Task: estimate the r²SCAN result for Hf at the Σ9 (114)[1-10] symmetric tilt grain boundary in bcc Mo (substituting on the most compressed Mo site, one solute atom per 0.84 nm²) (remark: this method missed its lab check).
Answer: E_seg vs. substitutional solute in bulk Mo (E_seg < 0: segregation favored) 0.81 eV